Calculated properties

ordered Sn0.75Ge0.25O2 (P2, #3), +1% uniaxial deformation along [010] / PBE / total energy per atom referenced to zero strain 0.600 meV atom⁻¹ / applied uniaxial stress (σ > 0 for tension) 1.565 GPa
ordered Ge0.375Si0.625 (P3m1, #156), shear strain of +2.25% between the [1-100] and [0001] directions / Tersoff (force field) / total energy per atom referenced to zero strain 1.642 meV atom⁻¹ / shearing stress 1.114 GPa
orthorhombic BaTiO3, (001) plane strained biaxially by -2% / PET-OMAD-S (machine-learned potential) / total energy per atom referenced to zero strain 11.24 meV atom⁻¹ / average in-plane stress (tensile positive) -7.327 GPa
ordered WGe0.5Si1.5 (Cm, #8), (001) plane strained biaxially by -1.2% / MACE-MPA-0 (machine-learned potential) / total energy per atom referenced to zero strain 6.908 meV atom⁻¹ / average in-plane stress (tensile positive) -6.745 GPa
ordered GaTe0.25Se0.75 (P3m1, #156), -1.2% uniaxial deformation along [11-20] / SevenNet-l3i5+D3(BJ) (machine-learned potential) / total energy per atom referenced to zero strain 0.587 meV atom⁻¹ / applied uniaxial stress (σ > 0 for tension) -0.600 GPa
cubic NaTaO3 (Pm-3m, #221), shear strain of +3% between the [110] and [001] directions / PET-OMAD-S (machine-learned potential) / total energy per atom referenced to zero strain 2.541 meV atom⁻¹ / shearing stress 2.226 GPa
NaCl-type NaH, (001) plane strained biaxially by +2% / PET-OMat-S (machine-learned potential) / total energy per atom referenced to zero strain 1.771 meV atom⁻¹ / average in-plane stress (tensile positive) 0.950 GPa
HfPtS2Te2, atomically thin sheet, in-plane uniaxial ε = +1%, ⊥ shortest lattice translation / PET-MAD-S 1.6 (machine-learned potential) / total energy per atom referenced to zero strain 0.427 meV atom⁻¹ / in-plane uniaxial stress (+ tensile, − compressive) 0.383 N/m
Sr2MgWO6 (I4/m, #87), (001) plane strained biaxially by -1.2% / SevenNet-0 (machine-learned potential) / total energy per atom referenced to zero strain 2.307 meV atom⁻¹ / average in-plane stress (tensile positive) -2.420 GPa
NiBr2, atomically thin sheet, in-plane uniaxial ε = -2%, ⊥ shortest lattice translation / PET-OMat-S (machine-learned potential) / total energy per atom referenced to zero strain 2.040 meV atom⁻¹ / in-plane uniaxial stress (+ tensile, − compressive) -0.843 N/m
ordered BaZr0.5Ti0.5O3 (P4/mmm, #123), (110) biaxial strain, ε∥ = -1.5%, ε⊥ = 0 / rigid-ion Morse (force field) / total energy per atom referenced to zero strain 8.122 meV atom⁻¹ / average in-plane stress (tensile positive) -6.591 GPa
MgCd2Zn3O6 (Cm), +2.4% biaxial strain in the (100) plane / MACE-MPA-0+D3(BJ) (machine-learned potential) / total energy per atom referenced to zero strain 5.742 meV atom⁻¹ / average in-plane stress (tensile positive) 2.892 GPa
hexagonal Na3Sb (P63/mmc, #194), uniaxially strained by +3% along [1-100], zero transverse strain / PET-OMat-S (machine-learned potential) / total energy per atom referenced to zero strain 2.864 meV atom⁻¹ / applied uniaxial stress (σ > 0 for tension) 0.960 GPa
CaC2-type BaO2, shear strain of +5.4% between the [001] and [100] directions / PET-OMAD-S+D3(BJ) (machine-learned potential) / total energy per atom referenced to zero strain 4.072 meV atom⁻¹ / shearing stress 1.532 GPa
SnGeO4 (Pnc2), +1.5% biaxial strain in the (001) plane / PET-MAD-S 1.6+D3(BJ) (machine-learned potential) / total energy per atom referenced to zero strain 5.666 meV atom⁻¹ / average in-plane stress (tensile positive) 5.777 GPa
Sb2Ge3O9, sheet, +1% uniaxial strain in its plane, at right angles to a shortest lattice vector / r²SCAN / total energy per atom referenced to zero strain 0.193 meV atom⁻¹ / in-plane uniaxial stress (+ tensile, − compressive) 0.228 N/m
α-SnO (P4/nmm, #129), (001) plane strained biaxially by +1.6% / PBE+D3(BJ) / total energy per atom referenced to zero strain 4.099 meV atom⁻¹ / average in-plane stress (tensile positive) 2.492 GPa
MnNi4Co5 (P3m1), +3% uniaxial strain along [1-100], other dimensions held / MEAM (force field) / total energy per atom referenced to zero strain 9.176 meV atom⁻¹ / applied uniaxial stress (σ > 0 for tension) 8.499 GPa
Sn2CGe (R3m), +2.25% biaxial strain in the (0001) plane, other dimensions held / MACE-MPA-0 (machine-learned potential) / total energy per atom referenced to zero strain 9.931 meV atom⁻¹ / average in-plane stress (tensile positive) 2.974 GPa
Sc2Ge2Te5 (P-3m1, #164), +1% uniaxial deformation along [1-100] / PBEsol0 (remark: doubtful: it includes the strain energy of another functional's geometry) / total energy per atom referenced to zero strain 1.744 meV atom⁻¹
Bi-I, shear strain of +1.5% between the [0001] and [11-20] directions / PET-OMat-S (machine-learned potential) / total energy per atom referenced to zero strain 0.245 meV atom⁻¹ / shearing stress 0.126 GPa
TiWO5 (Pmc21), +2% biaxial strain in the (001) plane / PET-OMAD-S (machine-learned potential) / total energy per atom referenced to zero strain 1.036 meV atom⁻¹ / average in-plane stress (tensile positive) 0.764 GPa
ordered Hf0.5Zr0.5O2 (P-4m2, #115), shear strain of +1.2% between the [001] and [110] directions / PET-OMat-S (machine-learned potential) / total energy per atom referenced to zero strain 0.069 meV atom⁻¹ / shearing stress 0.159 GPa
SnSiGeO6 (P1, #1), (010) plane strained biaxially by +1.6% / PBEsol / total energy per atom referenced to zero strain 0.915 meV atom⁻¹ / average in-plane stress (tensile positive) 0.841 GPa
413 MAX phase Ti4AlN3, (0001) plane strained biaxially by -1% / GFN1-xTB (tight binding) / total energy per atom referenced to zero strain 2.354 meV atom⁻¹ / average in-plane stress (tensile positive) -3.845 GPa
Ni4Si3Ge (Pm), +3% uniaxial strain along [100], other dimensions held / PBE / total energy per atom referenced to zero strain 8.638 meV atom⁻¹ / applied uniaxial stress (σ > 0 for tension) 7.218 GPa
Sn5Ge (Cm, #8), (010) plane strained biaxially by +2.4% / PET-MAD-S 1.6 (machine-learned potential) / total energy per atom referenced to zero strain 7.463 meV atom⁻¹ / average in-plane stress (tensile positive) 1.500 GPa
GaN, shear strain of +3% between the [1-100] and [0001] directions / PBE / total energy per atom referenced to zero strain 2.994 meV atom⁻¹ / shearing stress 2.684 GPa
Mn3Co3Pt2 (P4mm, #99), (001) plane strained biaxially by -1% / MACE-MPA-0 (machine-learned potential) (remark: not the ground state) / total energy per atom referenced to zero strain 1.561 meV atom⁻¹ / average in-plane stress (tensile positive) -1.950 GPa
MnBi2S4, atomically thin sheet, under an in-plane biaxial strain of -1% / MACE-MPA-0 (machine-learned potential) / total energy per atom referenced to zero strain 1.395 meV atom⁻¹ / avg. in-plane σ2D (tension > 0) -1.183 N/m
LaLuTa2O8 (C2), -1% biaxial strain in the (001) plane / PBE / total energy per atom referenced to zero strain 1.827 meV atom⁻¹ / average in-plane stress (tensile positive) -2.068 GPa
InP, (001) plane strained biaxially by -3% / GFN1-xTB (tight binding) / total energy per atom referenced to zero strain 12.18 meV atom⁻¹ / average in-plane stress (tensile positive) -2.474 GPa